Calculated properties

r2SCAN with semicore states gives an O atom (bonded to 3 Ga at 1.89 to 1.96 Å) (the lower in coupling of 2 such) in amorphous Ga-Zn oxide (Ga:Zn = 5:1) (defect-free, quenched sample 4) (remark: such values missed their lab check; a learned potential made the glass) a ¹⁷O NMR quadrupolar coupling parameter C_Q of 4.08 MHz.
HSE06 on r2SCAN+rVV10 geometries gives rutile TiO2 with 2 Ti replaced by Sc and 1 by Mo in a supercell of 16 formula units (energetically lowest arrangement found, zero-stress geometry, Fmm2 (No. 42)) (remark: not checked against measurements; the rutile cell can't hold a distortion that may lower it; functionals give different space groups) a calculated electronic band gap of 3.12 eV.
HSE06 ΔSCF on r2SCAN+rVV10 geometries gives a Cl atom (bonded to P, and to Hf of the surface; one of 2 alike) of intact adsorbed PCl3 on surface-hydroxylated m-HfO2(-111) (2.3 OH_t and 2.3 OH_br per nm²) (adsorption density 0.76 nm⁻²) (remark: its lab check passed, but had no case like this; at best metastable, as a reacted form is lower) a Cl 2p3/2 binding energy (referenced to the vacuum level of the adsorbate-free surface, calibrated to one measured line) of 205.56 eV.
r2SCAN ΔSCF on r2SCAN+rVV10 geometries gives an N atom (bonded to 2 C and Al, and to Si of the surface; one of 2 alike) of intact adsorbed Al(NMe2)3 on uncovered (111) face of CoSi2 with a terminal silicon–cobalt–silicon trilayer (adsorption density 0.91 nm⁻²) (remark: not checked against measurements) a core-level N 1s binding-energy shift (relative to N bonded to 2 C and Al in gaseous Al(NMe2)3, after adding the adsorbate-free surface's work function) of 0.82 eV, an initial-state part of the N 1s shift (relative to N bonded to 2 C and Al in gaseous Al(NMe2)3, after adding the adsorbate-free surface's work function) of 3.21 eV and a final-state (screening) part of the N 1s shift (relative to N bonded to 2 C and Al in gaseous Al(NMe2)3, after adding the adsorbate-free surface's work function) of -2.39 eV.